DFT results

crystal & system & method & remark & result \\
\hline
Sr interstitial in a-SiBCN with 8% H & net charge 0, mean of the cells & r2SCAN & the glass is a bond-switching model; the guest binds to a flaw of the glass in some cells & net spin moment (at the start of migration) 0.0 μB; distance from Sr to its nearest atom (at the start of migration) 2.44 Å; strain energy of the glass (at the start of migration) 2.96 eV \\
gas-phase dissociative electron attachment e⁻ + W(O)Et4 → W(O)Et3⁻ + C2H5 & - & r²SCAN-D4//ωB97X-D3(BJ) & not checked against measurements & thermochemical threshold energy at 0 K 0.95 eV \\